Simulation summary

zinc-blende SiGe (space group F-43m), B on Si's site next to Sb on Si's site, an ordered alloy, charge 0, Cs symmetry, local vibrational mode: the 3rd highest of 3 by r2SCAN => isotope shift of the harmonic wavenumber (¹⁰B in place of ¹¹B at the defect's B) 24.4 cm-1